Calculated properties

## Zn$_2$SnO$_4$ (P$_{4122}$) with Ce/(Ce+Zn) = 3.12% (7.7×10²⁰ cm⁻³), periodically repeated neutral dopants, site with 4 O neighbors, r2SCAN lattice constants of the pristine host, no SOC
LAK on r2SCAN geometries results
remark: the same calculation in HSE06 missed its lab check; the relaxation didn't fully converge
calculated electron-induced band gap change in the pristine host (jellium model, equal carrier density): -0.004 eV
optical band gap widening (undoped host, same electron concentration, jellium background): 0.940 eV
electron optical mass in the jellium-doped pure host at equal carrier density: 0.399 mₑ
unscreened Drude plasma energy with the dopants replaced by jellium at the same free-electron density: 1.63 eV

## InAlP2 (P-4m2) with Si on 6.25% of the In sites (6.8×10²⁰ cm⁻³), ordered alloy, periodic array of neutral dopants, at the undoped r2SCAN lattice, no spin-orbit coupling
LAK on r2SCAN geometries results
remark: the same calculation in HSE06 missed its lab check
calculated electron-induced band gap change in the pristine host (jellium model, equal carrier density): 0.001 eV